formula; space group; system; functional; solar cell efficiency [%]; open-circuit photovoltage under sunlight [V]; short-circuit photocurrent normalised to incident solar power [mA/W]; solar cell fill factor in sunlight [%]
PtAsP; P2₁3; light: sun, lifetime: 1, gap: HSE06, bands: semilocal; a photovoltaic cell's simulation (drift-diffusion, with HSE06's gap and AMSET on r2SCAN's bands); 6.7; 0.50; 187; 71